orthorhombic SrSnS$_3$ (space group Cmcm, orthorhombic), neutral Sr self-interstitial, supercell of 30 atoms; DFT-r2SCAN; maximum displacement of a host atom from its unrelaxed position 0.523 Å
Sc4InGeC2 (space group P-6m2), neutral Ge interstitial, 32-atom cell; DFT-r2SCAN; maximum displacement of a host atom from its unrelaxed position 0.386 Å
RaGa2SiSe6 (space group P1), neutral Cu interstitial, 30-atom cell; DFT-r2SCAN; maximum displacement of a host atom from its unrelaxed position 0.372 Å
monoclinic ordered InTe$_{0.4}$Se$_{0.2}$S$_{0.4}$ (space group C2/m, monoclinic), neutral S self-interstitial, supercell of 30 atoms; DFT-r2SCAN; maximum displacement of a host atom from its unrelaxed position 0.742 Å
cubic HfZrMoZn (space group F-43m, cubic), neutral H interstitial defect, supercell of 32 atoms; DFT-r2SCAN; maximum displacement of a host atom from its unrelaxed position 0.244 Å
BaMg2InGa (space group I4mm), neutral C interstitial, 25-atom cell; DFT-r2SCAN; maximum displacement of a host atom from its unrelaxed position 0.362 Å
FrCrN2 (space group Fd-3m), neutral Cr interstitial, 32-atom cell; DFT-r2SCAN; maximum displacement of a host atom from its unrelaxed position 0.544 Å
tetragonal ordered W$_{1.5}$Mo$_{0.5}$CuAl$_5$ (space group P4/mmm, tetragonal), neutral C interstitial defect, supercell of 32 atoms; DFT-r2SCAN; maximum displacement of a host atom from its unrelaxed position 0.132 Å